When Co1 Ni1 Zr4 [Cmme, No. 67] is calculated with MACE-MPA-0 (machine-learned potential), the GH is 28.43 GPa, the E_Hill is 79.11 GPa, the largest normal-mode wavenumber at the simulation cell's Brillouin-zone center is 189.1 cm^-1, the ν_VRH is 0.392, the longitudinal wave speed cL in a polycrystal is 4.712 km s⁻¹ and the vt (polycrystal) is 1.989 km s⁻¹.
When S substituting for P in P1 Se2 Sr4 [Cmcm, No. 63] (1 in every 6 substituted) is calculated with DFT (r2SCAN), the DOS near EF (about ±0.4 eV) is 0.420 states/eV per atom.
When Ni substituting for B in BaBOF3 [P21/c] (1 in 8) is calculated with hybrid DFT (HSE06), the a-axis lattice constant is 4.727 Å, the cell parameter along the b axis is 15.75 Å, the unit cell dimension c is 4.450 Å, the average distance from the dopant site to its 4 nearest neighbors is 1.800 Å and the volume change per atom is 3.013 %.
When Pd5Sn [C2/m] is calculated with WC, the calculated band-gap energy is 0.00 eV.
When Al1 Pt1 Sr2 [R3m, No. 160] is calculated with hybrid DFT (HSE06), the DOS near EF (about ±0.2 eV) is 0.665 states/eV per atom and the avg. Fermi velocity vF is 5.265 10⁵ m/s.
We ran hybrid DFT (HSE06) on Ni2 Ru5 [R-3m, No. 166] and found that its DOS near EF (about ±0.2 eV) is 0.938 states/eV per atom.
When the (100) surface plane of copper(II) hexafluorozirconate [C2/m, No. 12] (8.6 Å slab) is calculated with PBEsol+U, the magnetization M is 0.12 μB/atom.
We ran DFT (r2SCAN) on the (11-20) surface plane of C4 Hf1 Nb1 Ta2 [R3m, No. 160] (4.8 Å slab) and found that its DOS near EF (about ±0.2 eV) is 0.523 states/eV per atom.
We ran r2SCAN+D3(BJ) on a neutral vacant Te site in Se2 Te1 [C2, No. 5] (24-atom cell, Te-rich growth conditions) and found that its defect formation energy is 1.46 eV.
When the (110) surface plane of Ge3 Hf1 Pd3 Sc2 [Amm2, No. 38] (7.3 Å slab) is calculated with PET-MAD-S 1.6 (machine-learned potential), the surface energy σ is 1.96 J/m2.
When the (100) surface of Tl2HgSnTe4 [I-42m] (16.8 Å film) is calculated with mBEEF, the calculated smallest valence-to-conduction band gap at the same k-point is 1.047 eV.
We ran DFT (r2SCAN) on the (001) surface of K2HgTe2 [C2/m] (8.4 Å film) and found that its electron affinity is 1.92 eV.
We ran DFT-PBEsol on Cd substituting for Ag (site 3 of 7) in Ag7 Al3 [Pm, No. 6] (1 in every 28 substituted) and found that its substitution energy E_sub is -0.04 eV.
We ran DFT (r2SCAN) on Fe1 Ge1 Sc1 Si1 Zr1 [Cm, No. 8] and found that its E_f is -0.69 eV/atom.
When ScGaAl2O6 [P-3m1] is calculated with DFT-PBEsol, the V/N is 10.0 Å3/atom.
When the (11-20) surface plane of Fe1 I1 Na1 O6 [P312, No. 149] (10.0 Å slab) is calculated with LDA+U, the magnetization M is 0.44 μB/atom.
When a neutral vacant Co site in Al5 Co2 Ni3 [P4/mmm, No. 123] (cell size N_atoms = 40) is calculated with DFT-PBEsol, the average outward relaxation of the first-neighbor shell around the defect is -0.058 Å and the max. displacement of host atoms is 0.062 Å.
When a film, in (100) orientation, of Co1 Ir4 Ru4 (slab thickness of about 8 Å, indexed in the ordered cell, Ir atoms nearest the surface replaced with Rh) is calculated with DFT-PBEsol, the electron work function is 4.44 eV.
When Ir substituting for Ge in As2 Ge1 Te4 [R-3m, No. 166] (1 in every 4 substituted) is calculated with MACE-MPA-0 (machine-learned potential) (remark: doubtful: it includes the strain energy of another functional's geometry), the substitution energy E_sub is 0.12 eV.
We ran DFT (r2SCAN) on Cu substituting for Cd in Cd2 Mn1 O6 Sb1 [C2/m, No. 12] (1 in every 8 substituted) (remark: not the ground state; doubtful) and found that its total spin magnetic moment of the cell is 15 μB and its highest spin moment of any atom is 3.451 μB.
We ran mTASK on Ba1 Cu2 Mg1 Si2 [P-3m1, No. 164] and found that its DOS near EF (about ±0.4 eV) is 0.382 states/eV per atom.
We ran DFT-PBEsol on Ca2 O3 Zn1 [Cmc21, No. 36] and found that its ΘD (elastic) is 402.6 K.
When the (11-20) surface plane of Co4 Cu3 [R-3m, No. 166] (3.7 Å slab) is calculated with MEAM (force field), the surface energy σ is 1.81 J/m2.
When Si substituting for Al in La3TiAlS7 [P63] (1 in 4) is calculated with DFT-PBEsol, the DOS near EF (about ±0.4 eV) is 0.334 states/eV per atom, the spin polarization near EF is 12.97 %, the total spin magnetic moment of the cell is 6.759 μB and the highest spin moment of any atom is 1.035 μB.
When Hf substituting for Ni in O1-nickel(IV) oxide (1 in every 9 substituted) is calculated with r2SCAN+D3(BJ) (remark: doubtful), the unit cell dimension c is 4.507 Å.
When Ag1 Cr1 Ti2 [P4/mmm, No. 123] is calculated with DFT (LDA), the DOS near EF (about ±0.4 eV) is 0.905 states/eV per atom.
When Zr6Ru2Li3Zn [I4mm] is calculated with LDA (VWN) (remark: doubtful: it includes the strain energy of another functional's geometry), the energy relative to the composition-weighted average of Zr3RuZn2 and Zr3RuLi2 in their P4/mmm forms is -18.22 meV/atom.
We ran M06-SX on Cd6 Se3 Te4 Zn1 [P1, No. 1] and found that its calculated max. energy gap near EF is 1.414 eV and its calculated HOMO-LUMO energy gap ΔEHL is 1.414 eV.
When a neutral vacant Ag site (5-fold site) in Ag3 As2 O8 [P-1, No. 2] (cell size N_atoms = 26) is calculated with DFT (LDA), the DOS near EF (about ±0.4 eV) is 0.312 states/eV per atom.
We ran DFT (r2SCAN) on the (100) surface of Sr2NbO4 [I4/mmm] (4.0 Å film) and found that its avg. NN distance rNN is 2.050 Å, its distance between the top and bottom atomic planes of the slab is 3.888 Å and its minimum interatomic distance is 1.793 Å.
We ran BEEF-vdW on the (100) surface plane of Co1 Pt2 W1 [I4/mmm, No. 139] (5.7 Å slab) and found that its calculated band-gap energy is 0.00 eV.
When N substituting for C (next to 6 Ti) in Ti3TaGa2C2 [P3m1] (1 in 8) is calculated with MACE-MPA-0 (machine-learned potential), the substitution energy E_sub is -1.76 eV.